Calculated properties

Q: What does PBEsol+DMFT give for cubic Co2GaGe (cobalt gallium germanide) (Fm-3m, no. 225)?
A: The largest screened d-shell local moment in the paramagnetic phase is 0.355 Bohr magnetons, the maximum short-time (τ = 0) d-shell moment is 1.375 Bohr magnetons and the ratio of the quasiparticle effective mass to the band mass is 1.659.

Q: What does PBEsol+DMFT give for RuPtAl2 (P4/mmm)?
A: The largest screened d-shell local moment in the paramagnetic phase is 0.014 Bohr magnetons, the maximum short-time (τ = 0) d-shell moment is 1.362 Bohr magnetons and the ratio of the quasiparticle effective mass to the band mass is 1.062.

Q: What does PBEsol+DMFT give for V2HfWS8 (Pmm2)?
A: The largest screened d-shell local moment in the paramagnetic phase is 0.790 Bohr magnetons, the maximum short-time (τ = 0) d-shell moment is 1.879 Bohr magnetons and the ratio of the quasiparticle effective mass to the band mass is 1.649.

Task: estimate the PBEsol+DMFT result for hexagonal TiCoGe (titanium cobalt germanide) (P-62m, no. 189) (ε = -3.6% along [11-20], all other strain components zero).
Answer: largest screened d-shell local moment in the paramagnetic phase 0.252 Bohr magnetons, maximum short-time (τ = 0) d-shell moment 1.613 Bohr magnetons and ratio of the quasiparticle effective mass to the band mass 1.364

Task: estimate the PBEsol+DMFT result for hexagonal HfNbCAl (P63mc, no. 186).
Answer: largest screened d-shell local moment in the paramagnetic phase 0.000 Bohr magnetons, maximum short-time (τ = 0) d-shell moment 1.693 Bohr magnetons and ratio of the quasiparticle effective mass to the band mass 1.039

Task: estimate the PBEsol+DMFT result for tetragonal intermetallic Mn3Pd2 (P4/mmm, no. 123) (remark: not the ground state).
Answer: largest screened d-shell local moment in the paramagnetic phase 3.929 Bohr magnetons and maximum short-time (τ = 0) d-shell moment 4.019 Bohr magnetons

Task: estimate the PBEsol+DMFT result for tetragonal Cr5NiPt2N2 (chromium nickel platinum nitride) (I4/mmm, no. 139).
Answer: largest screened d-shell local moment in the paramagnetic phase 2.690 Bohr magnetons and maximum short-time (τ = 0) d-shell moment 3.144 Bohr magnetons

Q: What does PBEsol+DMFT give for cubic intermetallic MgScRh4 (F-43m, no. 216)?
A: The largest screened d-shell local moment in the paramagnetic phase is 0.075 Bohr magnetons, the maximum short-time (τ = 0) d-shell moment is 1.217 Bohr magnetons and the ratio of the quasiparticle effective mass to the band mass is 1.170.

Task: estimate the PBEsol+DMFT result for Zr4CuRh (P4/mmm).
Answer: largest screened d-shell local moment in the paramagnetic phase 0.083 Bohr magnetons, maximum short-time (τ = 0) d-shell moment 1.225 Bohr magnetons and ratio of the quasiparticle effective mass to the band mass 1.030

Task: estimate the PBEsol+DMFT result for tetragonal La2PtNiB2N2 (P-4m2, no. 115).
Answer: largest screened d-shell local moment in the paramagnetic phase 0.046 Bohr magnetons, maximum short-time (τ = 0) d-shell moment 1.044 Bohr magnetons and ratio of the quasiparticle effective mass to the band mass 1.079

Q: What does PBEsol+DMFT give for tetragonal intermetallic Sc3NiZn2 (P4/mmm, no. 123)?
A: The largest screened d-shell local moment in the paramagnetic phase is 0.045 Bohr magnetons, the maximum short-time (τ = 0) d-shell moment is 1.020 Bohr magnetons and the ratio of the quasiparticle effective mass to the band mass is 1.045.

Task: estimate the PBEsol+DMFT result for triclinic MgBeCu2F8 (magnesium beryllium copper fluoride) (P-1, no. 2).
Answer: largest screened d-shell local moment in the paramagnetic phase 0.977 Bohr magnetons and maximum short-time (τ = 0) d-shell moment 0.990 Bohr magnetons

Task: estimate the PBEsol+DMFT result for rhombohedral K3NbSeTe3 (R3m, no. 160).
Answer: largest screened d-shell local moment in the paramagnetic phase 0.000 Bohr magnetons and maximum short-time (τ = 0) d-shell moment 1.695 Bohr magnetons

Task: estimate the PBEsol+DMFT result for cubic Co4Al5Si3 (cobalt aluminum silicide) (P-43m, no. 215).
Answer: largest screened d-shell local moment in the paramagnetic phase 0.117 Bohr magnetons, maximum short-time (τ = 0) d-shell moment 1.289 Bohr magnetons and ratio of the quasiparticle effective mass to the band mass 1.213

Q: What does PBEsol+DMFT give for cubic chromium disulfide (Pa-3, no. 205)?
A: The largest screened d-shell local moment in the paramagnetic phase is 2.698 Bohr magnetons and the maximum short-time (τ = 0) d-shell moment is 3.052 Bohr magnetons.

Task: estimate the PBEsol+DMFT result for PbPdPt2O6 (Cmmm).
Answer: largest screened d-shell local moment in the paramagnetic phase 0.093 Bohr magnetons, maximum short-time (τ = 0) d-shell moment 0.864 Bohr magnetons and ratio of the quasiparticle effective mass to the band mass 1.045

Q: What does PBEsol+DMFT give for HfRuAl2 (F-43m)?
A: The largest screened d-shell local moment in the paramagnetic phase is 0.000 Bohr magnetons and the maximum short-time (τ = 0) d-shell moment is 1.468 Bohr magnetons.

Task: estimate the PBEsol+DMFT result for Ni2GaSb (P-6m2) (on the lattice of Ni2SnSb).
Answer: largest screened d-shell local moment in the paramagnetic phase 0.065 Bohr magnetons, maximum short-time (τ = 0) d-shell moment 1.000 Bohr magnetons and ratio of the quasiparticle effective mass to the band mass 1.289

Q: What does PBEsol+DMFT give for orthorhombic intermetallic Hf5Mo (Cmmm, no. 65)?
A: The largest screened d-shell local moment in the paramagnetic phase is 0.118 Bohr magnetons, the maximum short-time (τ = 0) d-shell moment is 1.697 Bohr magnetons and the ratio of the quasiparticle effective mass to the band mass is 1.022.

Q: What does PBEsol+DMFT give for tetragonal Cd3Mn2SeTe4 (I-4m2, no. 119) (with the lattice vectors of Cd3Zn2SeTe4)?
A: The largest screened d-shell local moment in the paramagnetic phase is 4.803 Bohr magnetons and the maximum short-time (τ = 0) d-shell moment is 4.823 Bohr magnetons.

Q: What does PBEsol+DMFT give for monoclinic TiZn2Si (titanium zinc silicide) (C2/m, no. 12)?
A: The largest screened d-shell local moment in the paramagnetic phase is 0.106 Bohr magnetons, the maximum short-time (τ = 0) d-shell moment is 1.694 Bohr magnetons and the ratio of the quasiparticle effective mass to the band mass is 1.140.

Q: What does PBEsol+DMFT give for monoclinic ZrV2S2Se4 (C2/m, no. 12)?
A: The largest screened d-shell local moment in the paramagnetic phase is 0.756 Bohr magnetons, the maximum short-time (τ = 0) d-shell moment is 1.923 Bohr magnetons and the ratio of the quasiparticle effective mass to the band mass is 1.649.

Q: What does PBEsol+DMFT give for tetragonal Ti2W2CN (I-4m2, no. 119)?
A: The largest screened d-shell local moment in the paramagnetic phase is 0.143 Bohr magnetons, the maximum short-time (τ = 0) d-shell moment is 1.560 Bohr magnetons and the ratio of the quasiparticle effective mass to the band mass is 1.106.

Task: estimate the PBEsol+DMFT result for trigonal BaFeZnF6 (barium iron zinc fluoride) (P312, no. 149).
Answer: largest screened d-shell local moment in the paramagnetic phase 3.923 Bohr magnetons and maximum short-time (τ = 0) d-shell moment 3.933 Bohr magnetons